| Formula | Symmetry | Theory | Result |
|---|---|---|---|
| TaRuP | F-43m | DFT-PBEsol | electron band mass 0.29 mₑ |
| Mn2FePt9 | P-3m1 | DFT (r2SCAN) | B0 235 GPa |
| ScAgSeTe | R-3m | DFT (r2SCAN) | E_form -1.04 eV atom⁻¹ |
| Zn3Ga3Te2SeI3 | P31m | ωB97X | theoretical direct band gap 6.011 eV |